Calculated properties

r2SCAN+U and HSE06 run on tantalum molybdenum oxide TaMo2O8 [Cm] (remark: signs depend on the cell's orientation) finished: piezoelectric strain coefficient d11 = -3.7 pC/N, piezoelectric strain coefficient d12 = 6.3 pC/N, piezoelectric strain coefficient d13 = -0.2 pC/N, piezoelectric strain coefficient d15 = -6.1 pC/N, piezoelectric strain coefficient d24 = -14.9 pC/N, piezoelectric strain coefficient d26 = 2.8 pC/N
r²SCAN run on Ca2LaSbO6 [Pc] (remark: signs depend on the cell's orientation) finished: piezoelectric strain coefficient d11 = 1.5 pC/N, piezoelectric strain coefficient d12 = -2.4 pC/N, piezoelectric strain coefficient d13 = 0.1 pC/N, piezoelectric strain coefficient d15 = -2.9 pC/N, piezoelectric strain coefficient d24 = -0.4 pC/N, piezoelectric strain coefficient d26 = -1.2 pC/N
r2SCAN and HSE06 run on strontium ruthenium tantalum oxide SrRuTaO6 [P312] (remark: signs depend on the cell's orientation) finished: piezoelectric strain coefficient d14 = 5.0 pC/N, piezoelectric strain coefficient d22 = -4.2 pC/N
r²SCAN run on CaNbO2N [Pmc21] (remark: signs depend on the cell's orientation) finished: piezoelectric strain coefficient d15 = 18.1 pC/N, piezoelectric strain coefficient d24 = 47.7 pC/N, piezoelectric strain coefficient d31 = -4.4 pC/N, piezoelectric strain coefficient d32 = 10.4 pC/N, piezoelectric strain coefficient d33 = 13.5 pC/N
r2SCAN+U and HSE06 run on V2OF5 [P1] (remark: signs depend on the cell's orientation) finished: piezoelectric strain coefficient d11 = -0.2 pC/N, piezoelectric strain coefficient d12 = -0.5 pC/N, piezoelectric strain coefficient d13 = 0.8 pC/N, piezoelectric strain coefficient d14 = -1.2 pC/N, piezoelectric strain coefficient d15 = -0.9 pC/N, piezoelectric strain coefficient d16 = -0.6 pC/N
r2SCAN and HSE06 run on iridium fluoride IrF4 [Fdd2] (remark: signs depend on the cell's orientation) finished: piezoelectric strain coefficient d15 = -0.3 pC/N, piezoelectric strain coefficient d24 = 4.1 pC/N, piezoelectric strain coefficient d31 = -0.7 pC/N, piezoelectric strain coefficient d32 = -0.2 pC/N, piezoelectric strain coefficient d33 = 10.4 pC/N
r2SCAN+U and HSE06 run on Zr11VO24 [P1] (remark: signs depend on the cell's orientation) finished: piezoelectric strain coefficient d31 = 0.2 pC/N, piezoelectric strain coefficient d32 = -1.1 pC/N, piezoelectric strain coefficient d33 = 1.6 pC/N, piezoelectric strain coefficient d34 = -0.8 pC/N, piezoelectric strain coefficient d35 = 0.0 pC/N, piezoelectric strain coefficient d36 = 0.2 pC/N
r²SCAN run on Cu2ZnSiSeS3 [Cm] (remark: signs depend on the cell's orientation) finished: piezoelectric strain coefficient d31 = 0.4 pC/N, piezoelectric strain coefficient d32 = -0.8 pC/N, piezoelectric strain coefficient d33 = 0.9 pC/N, piezoelectric strain coefficient d35 = 0.1 pC/N
r²SCAN run on Ru2AsP3 [Pm] (remark: signs depend on the cell's orientation) finished: piezoelectric strain coefficient d31 = -0.1 pC/N, piezoelectric strain coefficient d32 = -0.2 pC/N, piezoelectric strain coefficient d33 = -0.1 pC/N, piezoelectric strain coefficient d35 = 0.0 pC/N
r2SCAN+U and HSE06 run on Sr3LaMn2W2O12 [P1] (remark: signs depend on the cell's orientation) finished: piezoelectric strain coefficient d31 = -0.9 pC/N, piezoelectric strain coefficient d32 = 1.1 pC/N, piezoelectric strain coefficient d33 = -0.2 pC/N, piezoelectric strain coefficient d34 = -2.1 pC/N, piezoelectric strain coefficient d35 = 1.2 pC/N, piezoelectric strain coefficient d36 = -1.0 pC/N
r2SCAN+rVV10 and r2SCAN run on BaGa2GeSe6 [P1] (remark: signs depend on the cell's orientation) finished: piezoelectric strain coefficient d21 = 1.7 pC/N, piezoelectric strain coefficient d22 = -6.3 pC/N, piezoelectric strain coefficient d23 = 1.3 pC/N, piezoelectric strain coefficient d24 = -0.2 pC/N, piezoelectric strain coefficient d25 = -16.3 pC/N, piezoelectric strain coefficient d26 = -8.0 pC/N
r2SCAN+rVV10 and r2SCAN run on MgGaAlTeSe3 [P1] (remark: signs depend on the cell's orientation) finished: piezoelectric strain coefficient d11 = 1.2 pC/N, piezoelectric strain coefficient d12 = -0.9 pC/N, piezoelectric strain coefficient d13 = 0.2 pC/N, piezoelectric strain coefficient d14 = -3.8 pC/N, piezoelectric strain coefficient d15 = 0.7 pC/N, piezoelectric strain coefficient d16 = -0.2 pC/N
r2SCAN and HSE06 run on alpha-NaCuPO4 (remark: signs depend on the cell's orientation) finished: piezoelectric strain coefficient d14 = -3.8 pC/N, piezoelectric strain coefficient d25 = 1.0 pC/N, piezoelectric strain coefficient d36 = -1.7 pC/N
r2SCAN+rVV10 and r2SCAN run on BaAg2ZrS4 [I222] (remark: signs depend on the cell's orientation) finished: piezoelectric strain coefficient d14 = -12.8 pC/N, piezoelectric strain coefficient d25 = -26.7 pC/N, piezoelectric strain coefficient d36 = -8.4 pC/N
r²SCAN run on B2O3-I (remark: signs depend on the cell's orientation) finished: piezoelectric strain coefficient d11 = -1.5 pC/N, piezoelectric strain coefficient d14 = 1.0 pC/N
r²SCAN run on GeO2 [I-4m2] (remark: signs depend on the cell's orientation) finished: piezoelectric strain coefficient d15 = -9.7 pC/N, piezoelectric strain coefficient d31 = -2.6 pC/N
r2SCAN+rVV10 and r2SCAN run on InGaAsP [R3m] (remark: signs depend on the cell's orientation) finished: piezoelectric strain coefficient d15 = 0.9 pC/N, piezoelectric strain coefficient d22 = 1.6 pC/N, piezoelectric strain coefficient d31 = 0.7 pC/N, piezoelectric strain coefficient d33 = -1.3 pC/N
r2SCAN+U and HSE06 run on strontium calcium vanadium oxide SrCa3V4O12 [Pm] (remark: signs depend on the cell's orientation) finished: piezoelectric strain coefficient d11 = 1.5 pC/N, piezoelectric strain coefficient d12 = 0.9 pC/N, piezoelectric strain coefficient d13 = -0.6 pC/N, piezoelectric strain coefficient d15 = 11.5 pC/N, piezoelectric strain coefficient d24 = 0.6 pC/N, piezoelectric strain coefficient d26 = 0.3 pC/N
r²SCAN run on NH4LiBeF4 [Pna21] (remark: signs depend on the cell's orientation) finished: piezoelectric strain coefficient d15 = 5.3 pC/N, piezoelectric strain coefficient d24 = 17.7 pC/N, piezoelectric strain coefficient d31 = 2.0 pC/N, piezoelectric strain coefficient d32 = 10.0 pC/N, piezoelectric strain coefficient d33 = -5.9 pC/N
r2SCAN+rVV10 and r2SCAN run on GeO [Pca21] (remark: signs depend on the cell's orientation) finished: piezoelectric strain coefficient d15 = 7.5 pC/N, piezoelectric strain coefficient d24 = -0.3 pC/N, piezoelectric strain coefficient d31 = 4.9 pC/N, piezoelectric strain coefficient d32 = -4.3 pC/N, piezoelectric strain coefficient d33 = 2.3 pC/N
r²SCAN run on lanthanum silver aluminum sulfide La2AgAlS5 [Cmc21] (remark: signs depend on the cell's orientation) finished: piezoelectric strain coefficient d15 = -1.2 pC/N, piezoelectric strain coefficient d24 = 15.6 pC/N, piezoelectric strain coefficient d31 = -2.8 pC/N, piezoelectric strain coefficient d32 = 11.6 pC/N, piezoelectric strain coefficient d33 = -6.2 pC/N
r²SCAN run on Ca5TiN4F2 [Amm2] (remark: signs depend on the cell's orientation) finished: piezoelectric strain coefficient d15 = 27.5 pC/N, piezoelectric strain coefficient d24 = -56.7 pC/N, piezoelectric strain coefficient d31 = 7.1 pC/N, piezoelectric strain coefficient d32 = -8.0 pC/N, piezoelectric strain coefficient d33 = 0.5 pC/N
r²SCAN run on BaSrSi4O4N4 [P1] (remark: signs depend on the cell's orientation) finished: piezoelectric strain coefficient d21 = -1.0 pC/N, piezoelectric strain coefficient d22 = 1.9 pC/N, piezoelectric strain coefficient d23 = 0.8 pC/N, piezoelectric strain coefficient d24 = 1.7 pC/N, piezoelectric strain coefficient d25 = 1.1 pC/N, piezoelectric strain coefficient d26 = -6.2 pC/N
r2SCAN+U and HSE06 run on Co5GaS8 [F-43m] (remark: signs depend on the cell's orientation) finished: piezoelectric strain coefficient d14 = -2.8 pC/N
r²SCAN run on CdZn3O4 [P3m1] (remark: signs depend on the cell's orientation) finished: piezoelectric strain coefficient d15 = -27.7 pC/N, piezoelectric strain coefficient d22 = 2.5 pC/N, piezoelectric strain coefficient d31 = -5.9 pC/N, piezoelectric strain coefficient d33 = 10.9 pC/N
r2SCAN+U and HSE06 run on dysprosium chromium oxide DyCrO4 [I4122] (remark: signs depend on the cell's orientation) finished: piezoelectric strain coefficient d14 = -2.7 pC/N
r2SCAN+rVV10 and r2SCAN run on CaMgP2Se6 [R3] (remark: signs depend on the cell's orientation) finished: piezoelectric strain coefficient d11 = -0.1 pC/N, piezoelectric strain coefficient d14 = 0.9 pC/N, piezoelectric strain coefficient d15 = 1.2 pC/N, piezoelectric strain coefficient d22 = -1.5 pC/N, piezoelectric strain coefficient d31 = -0.1 pC/N, piezoelectric strain coefficient d33 = -0.4 pC/N
r²SCAN run on Ba2WO3F4 [Cc] (remark: signs depend on the cell's orientation) finished: piezoelectric strain coefficient d31 = -3.4 pC/N, piezoelectric strain coefficient d32 = -1.5 pC/N, piezoelectric strain coefficient d33 = 4.8 pC/N, piezoelectric strain coefficient d35 = -9.3 pC/N
r²SCAN run on Zr-Ni-In-Bi compound Zr2Ni2InBi [I-42d] (remark: signs depend on the cell's orientation) finished: piezoelectric strain coefficient d14 = 3.8 pC/N, piezoelectric strain coefficient d36 = 3.8 pC/N
r²SCAN run on gittinsite (CaZrSi2O7) (remark: signs depend on the cell's orientation) finished: piezoelectric strain coefficient d34 = -10.7 pC/N, piezoelectric strain coefficient d36 = 3.3 pC/N
r2SCAN+rVV10 and r2SCAN run on W2SeS3 [Pm] (remark: signs depend on the cell's orientation) finished: piezoelectric strain coefficient d31 = 0.0 pC/N, piezoelectric strain coefficient d32 = 0.0 pC/N, piezoelectric strain coefficient d33 = -1.1 pC/N, piezoelectric strain coefficient d35 = -0.1 pC/N
r²SCAN run on sodium calcium iridium hydride NaCaIrH6 [F-43m] (remark: signs depend on the cell's orientation) finished: piezoelectric strain coefficient d14 = 2.0 pC/N